Simulation summary

ωB97M-V/C-PCM//B3LYP-D4 gives the aqueous cleavage of the As-O bond of As(OH)2-OAs(OH)2 (a cluster model of the native oxide of a III-V compound of As) by F⁻ (3 further explicit waters, etchant at 1 mol/L, associative path) (remark: this method missed its lab check; the vibrations don't confirm a saddle) a ΔG‡(TS1) vs. separated reactants (As–F formation, 25 °C) of 38.5 kJ mol⁻¹.
HSE gives an O(i)-Si(In) pair in bixbyite indium oxide (Ia-3) (in its lowest form at each charge) (remark: not checked against measurements) a (+/2+) CTL above the VBM of 0.64 eV, a rate of change with pressure of E_T − E_V for the (+2/+1) level of -8 meV/GPa and a ∂(E_CBM − ε(+2/+1))/∂P of 45 meV/GPa.
CCSD(T)//ωB97X-D3(BJ) predicts that dissociative electron attachment to gas-phase Ru(CO)(N2) producing Ru(CO)⁻ and N2 (remark: not checked against measurements; spin-contaminated) has a 0 K thermochemical threshold energy of -0.53 eV.
HSE06 on r²SCAN geometries gives an O atom (bonded to 4 In; 3.62 Å from the defect) at an O vacancy (charge 0; the missing O was bonded to 3 In and 1 Ga; nearest metals In at 1.9 Å, In at 2.0 Å, In at 2.5 Å, Ga at 2.5 Å and Ga at 2.9 Å) in amorphous InGaZnO4 (remark: such values missed their lab check; a learned potential made the glass) a ¹⁷O NMR quadrupolar coupling parameter C_Q of -1.88 MHz.
r²SCAN+rVV10 gives GaN(0001) with three F for every four top Ga atoms and adsorbed HCl (coverage 0.95 per nm², intact) (remark: not checked against measurements; the slab has an unscreened polarization field; at best metastable, as a reacted form is lower in r2SCAN+rVV10) a ΔE_ads (negative means binding) of -0.20 eV.
HSE06 on r²SCAN geometries gives an O atom (bonded to 2 In and 2 Zn at 1.95 to 2.19 Å) in amorphous indium zinc oxide with an atomic In:Zn ratio of 5:1 (defect-free, quenched sample 2) (remark: such values missed their lab check; a learned potential made the glass) a ¹⁷O NMR quadrupolar coupling parameter C_Q of 2.42 MHz.
PBE0-D3(BJ)//ωB97X-D3(BJ) predicts that the gas-phase protolysis Al(CH3)2Cl + CH3OH → Al(CH3O)(CH3)Cl + CH4 (remark: the same calculation in ωB97M-V missed its lab check on activation energies) has a ΔH‡ (298 K, singlet path, vs. separated reactants) of -30.6 kJ mol⁻¹.
r²SCAN+rVV10 gives the reaction O-H* + Si(nPr)Cl3 → O-Si(nPr)Cl2* + HCl (Si(nPr)Cl3 = trichloro(propyl)silane) on amorphous Al2O3 surface bearing 7.2 OH groups per nm² (1.11 nm² cell) (remark: not checked against measurements; one patch of a glass that a learned potential made; other bonds change too; the slab has a lower form) a ΔE_r for forming the adsorbed products from the non-interacting reactants of -1.51 eV, an E(separated products) − E(separated reactants) of -1.03 eV and a gaseous product desorption energy of 0.49 eV.